{"formula": "the 180° domain wall on (10-10) in wurtzite Zn0.917Ca0.083O", "case": "the zigzag inversion boundary IDB*, one random arrangement of 216 sites", "xc": "r²SCAN+rVV10", "mean Zn bond length inside a domain [Å]": 1.971, "mean Ca bond length inside a domain [Å]": 2.195, "avg. Zn bond length, DW region [Å]": 1.971, "avg. Ca bond length, DW region [Å]": 2.264}
{"formula": "(21-30) 180° domain wall in wurtzite Zn0.750Mg0.250O", "case": "array of kinks spaced 2.5 cells apart on an IDB*, wall moves as the kinks move, one random distribution of the atoms over 216 sites", "xc": "r²SCAN+rVV10", "mean Zn bond length inside a domain [Å]": 1.970, "mean Mg bond length inside a domain [Å]": 1.959, "avg. Zn bond length, DW region [Å]": 1.969, "avg. Mg bond length, DW region [Å]": 1.957}
{"formula": "(11-20) 180° domain wall in wurtzite ZnS", "case": "armchair polarity inversion boundary", "xc": "r²SCAN+rVV10", "mean Zn bond length inside a domain [Å]": 2.326, "avg. Zn bond length, DW region [Å]": 2.323, "mean bond length lav of Zn at the top of the barrier to domain-wall motion [Å]": 2.316}
{"formula": "(11-20) 180° domain wall in wurtzite Zn0.583Mg0.417O", "case": "armchair-type inversion domain boundary, one disorder realization with 240 sites", "xc": "r²SCAN+rVV10", "mean Zn bond length inside a domain [Å]": 1.973, "mean Mg bond length inside a domain [Å]": 1.961, "avg. Zn bond length, DW region [Å]": 1.972, "avg. Mg bond length, DW region [Å]": 1.959}